Computed values

FeSbSe (space group P2₁/c, monoclinic), Sb 3d core level, reference: antimony, in space group 166 | r2SCAN | core-level binding energy referenced to the VBM 527.57 eV | binding energy shift ΔEB -0.63 eV | initial-state shift -0.83 eV | core-hole screening contribution to the binding energy shift 0.20 eV
BaAl₄O₇ (space group Pnma, orthorhombic), Ba 3d core level, reference: barium, in space group 229 | r2SCAN | core-level binding energy referenced to the VBM 778.95 eV | binding energy shift ΔEB -1.55 eV | initial-state shift -3.97 eV | core-hole screening contribution to the binding energy shift 2.42 eV